Simulation summary

Compound & Case & Theory & Remark & Thermodynamic threshold energy at 0 K [eV] \\
\hline
the gas-phase dissociative ionization e⁻ + GeH2Et2 → GeHEt2⁺ + H + 2 e⁻ & - & B2GP-PLYP-D3(BJ)//ωB97X-D3(BJ) & not checked against measurements & 10.05 \\
the gas-phase ion-pair formation e⁻ + SnMe3(NHtBu) → SnMe2(NHtBu)⁺ + CH3⁻ + e⁻ & - & PBE0-D3(BJ)//ωB97X-D3(BJ) & not checked against measurements & 8.75 \\
the gas-phase dissociative ionization e⁻ + Ir(acac)3 → Ir(acac)2 + acac⁺ (rearranged) + 2 e⁻ & acac: acetylacetonato & B2GP-PLYP-D3(BJ)//ωB97X-D3(BJ) & not checked against measurements & 11.79 \\
gas-phase dissociative electron attachment e⁻ + AlH3(PMe3) → AlH2(PMe3)⁻ + H & - & CCSD(T)//ωB97X-D3(BJ) & not checked against measurements & 3.02 \\
CF$_3$⁻ formation from La(CF$_3$)$_2$ by gas-phase DEA with loss of neutral La(CF$_3$) & - & ωB97M-V//ωB97X-D3(BJ) & not checked against measurements; spin-contaminated; the neutral has a lower form & 1.65 \\
gas-phase DEA reaction POCl + e⁻ → PO + Cl⁻ & - & B2GP-PLYP-D3(BJ)//ωB97X-D3(BJ) & not checked against measurements & 0.15 \\
dissociative ionization of gaseous TiF$_2$(OH) into TiF(OH) + F⁺ + 2 e⁻ by electron impact & - & r2SCAN-D4//ωB97X-D3(BJ) & not checked against measurements & 23.99 \\
OsH$_3$⁻ formation by electron attachment to gas-phase OsH$_4$ with loss of a neutral hydrogen atom & - & r2SCAN-D4//ωB97X-D3(BJ) & not checked against measurements; a ground state's spin is unsure & 1.97 \\
gas-phase DEA reaction HfCl(NH$_3$) + e⁻ → Hf(NH$_3$) + Cl⁻ & - & B2GP-PLYP-D3(BJ)//ωB97X-D3(BJ) & not checked against measurements & 2.15 \\
the gas-phase dissociative electron attachment e⁻ + RhF4 → RhF3⁻ + F & - & B2GP-PLYP-D3(BJ)//ωB97X-D3(BJ) & not checked against measurements; a ground state's spin is unsure & -0.81 \\
gas-phase dissociative ionization e⁻ + BEt2Cl → BEtCl⁺ + C2H5 + 2 e⁻ & - & r2SCAN-D4//ωB97X-D3(BJ) & not checked against measurements & 10.64 \\
the gas-phase dissociative ionization e⁻ + IrCl2(OH) → IrCl(OH)⁺ + Cl + 2 e⁻ & - & PBE0-D3(BJ)//ωB97X-D3(BJ) & not checked against measurements; includes a large, rough spin-orbit shift; a ground state's spin is unsure & 12.15 \\
gas-phase dissociative ionization e⁻ + Si(O)Me → SiMe + O⁺ + 2 e⁻ & - & CCSD(T)//ωB97X-D3(BJ) & not checked against measurements & 19.57 \\
gas-phase ion-pair formation e⁻ + Mo(NCMe) → Mo⁻ + MeCN⁺ + e⁻ & NCMe: acetonitrile & B2GP-PLYP-D3(BJ)//ωB97X-D3(BJ) & not checked against measurements & 12.22 \\
reaction HfCl$_3$(OAc)(g) + e⁻ → HfCl$_2$(OAc)⁺(g) + Cl⁻(g) + e⁻ & - & B2GP-PLYP-D3(BJ)//ωB97X-D3(BJ) & not checked against measurements & 8.04 \\
gas-phase dissociative ionization e⁻ + WPhCl5 → WPhCl4 + Cl⁺ + 2 e⁻ & - & ωB97M-V//ωB97X-D3(BJ) & not checked against measurements & 14.60 \\
gas-phase ion-pair formation e⁻ + SiH3(nBu) → SiH2(nBu)⁺ + H⁻ + e⁻ & - & r2SCAN-D4//ωB97X-D3(BJ) & not checked against measurements & 9.80 \\
gas-phase dissociative ionization e⁻ + VMe3 → VMe2 + CH3⁺ + 2 e⁻ & - & B2GP-PLYP-D3(BJ)//ωB97X-D3(BJ) & not checked against measurements & 11.99 \\
gas-phase dissociative electron attachment e⁻ + Si(OH)(OtBu) → Si(OtBu) + OH⁻ & - & ωB97M-V//ωB97X-D3(BJ) & not checked against measurements & 3.66 \\
the gas-phase dissociative electron attachment e⁻ + TiF3(OH) → TiF3⁻ + OH & - & ωB97M-V//ωB97X-D3(BJ) & not checked against measurements & 3.36 \\
the gas-phase dissociative ionization e⁻ + SnMe3(tBu) → SnMe3⁺ + tBu + 2 e⁻ & - & B2GP-PLYP-D3(BJ)//ωB97X-D3(BJ) & not checked against measurements & 8.90 \\
reaction CF$_3$OCH$_3$(g) + e⁻ → CF$_3$OCH$_2$⁻(g, rearranged) + H(g) & parent molecule: methyl trifluoromethyl ether & ωB97M-V//ωB97X-D3(BJ) & not checked against measurements & 2.06 \\
fragmentation of an isolated Ir(CO)(PF$_3$) molecule into Ir(PF$_3$)⁻ and CO upon electron attachment & - & PBE0-D3(BJ)//ωB97X-D3(BJ) & not checked against measurements; includes a large, rough spin-orbit shift; a ground state's spin is unsure & 1.02 \\
gas-phase dissociative ionization e⁻ + BBr3(thf) → BBr3⁺ + THF + 2 e⁻ & thf: tetrahydrofuran & r2SCAN-D4//ωB97X-D3(BJ) & not checked against measurements & 10.89 \\